Calculated properties

Calculations on a Ga atom (bonded to 4 O at 1.81 to 1.92 Å) (the higher in coupling of 2 such) in amorphous InGaZnO4 (cooled at 3 K/ps) (defect-free, quenched sample 2) with LAK on r2SCAN geometries (remark: such values missed their lab check; a learned potential made the glass) yield a quadrupole coupling C_Q of ⁷¹Ga of 27.4 MHz.